Calculated properties

a free pair of neutral yttrium and molybdenum atoms (unrestricted formalism, lowest electronic state obtained) was studied in scalar-relativistic r2SCAN, where its net number of unpaired spins (0.8 Å apart) equals 1, its net number of unpaired spins (0.9 Å apart) equals 1, its net number of unpaired spins (1 Å apart) equals 1, its net number of unpaired spins (1.1 Å apart) equals 1, its net number of unpaired spins (1.2 Å apart) equals 1 and its net number of unpaired spins (1.3 Å apart) equals 1.

Within scalar-relativistic r2SCAN, a free pair of neutral fluorine and chlorine atoms (unrestricted formalism, lowest electronic state obtained) (remark: spin-contaminated, so the true ground state's may differ) is found to have a net number of unpaired spins (0.4 Å apart) of 0.00 and a net number of unpaired spins (0.45 Å apart) of 0.00.

a free pair of neutral magnesium and technetium atoms (unrestricted formalism, lowest electronic state obtained) was studied in scalar-relativistic LDA (remark: unlike r2SCAN's), where its net number of unpaired spins (0.7 Å apart) equals 3.

Within scalar-relativistic r2SCAN, a free pair of neutral carbon and arsenic atoms (unrestricted formalism, lowest electronic state obtained) is found to have a net number of unpaired spins (1.5 Å apart) of 1.

Within scalar-relativistic CCSD(T), an isolated pair of neutral Sc and Au atoms (lowest electronic state found, spin-unrestricted) (remark: unlike r2SCAN's) is found to have a net number of unpaired spins (1.8 Å apart) of 0.00, a net number of unpaired spins (2 Å apart) of 0.00 and a net number of unpaired spins (2.2 Å apart) of 0.00.

Within scalar-relativistic r2SCAN, a free pair of neutral technetium and ruthenium atoms (unrestricted formalism, lowest electronic state obtained) is found to have a net number of unpaired spins (0.8 Å apart) of 3, a net number of unpaired spins (0.9 Å apart) of 3, a net number of unpaired spins (1 Å apart) of 3, a net number of unpaired spins (1.1 Å apart) of 3, a net number of unpaired spins (1.2 Å apart) of 3 and a net number of unpaired spins (1.3 Å apart) of 3.

Within scalar-relativistic MP2, a free pair of neutral vanadium and rubidium atoms (unrestricted formalism, lowest electronic state obtained) (remark: unlike r2SCAN's) is found to have a net number of unpaired spins (1 Å apart) of 2.

a free pair of neutral potassium and rhodium atoms (unrestricted formalism, lowest electronic state obtained) was studied in scalar-relativistic Hartree-Fock (remark: unlike r2SCAN's), where its net number of unpaired spins (0.4 Å apart) equals 0.00, its net number of unpaired spins (1.8 Å apart) equals 2 and its net number of unpaired spins (2 Å apart) equals 2.

a free pair of neutral phosphorus and chlorine atoms (unrestricted formalism, lowest electronic state obtained) was studied in scalar-relativistic CCSD(T) (remark: unlike r2SCAN's), where its net number of unpaired spins (0.4 Å apart) equals 2, its net number of unpaired spins (0.45 Å apart) equals 2, its net number of unpaired spins (0.5 Å apart) equals 2, its net number of unpaired spins (0.6 Å apart) equals 2 and its net number of unpaired spins (0.7 Å apart) equals 2.

a free pair of neutral iron and zirconium atoms (unrestricted formalism, lowest electronic state obtained) was studied in scalar-relativistic r2SCAN, where its net number of unpaired spins (1.6 Å apart) equals 0.00.

Within scalar-relativistic r2SCAN, an isolated pair of neutral Co and Ta atoms (lowest electronic state found, spin-unrestricted) (remark: spin-contaminated, so the true ground state's may differ) is found to have a net number of unpaired spins (1 Å apart) of 2, a net number of unpaired spins (1.1 Å apart) of 2, a net number of unpaired spins (1.2 Å apart) of 0.00 and a net number of unpaired spins (2 Å apart) of 2.

Within scalar-relativistic MP2, a free pair of neutral hydrogen and tantalum atoms (unrestricted formalism, lowest electronic state obtained) (remark: unlike r2SCAN's) is found to have a net number of unpaired spins (1.3 Å apart) of 2 and a net number of unpaired spins (1.4 Å apart) of 2.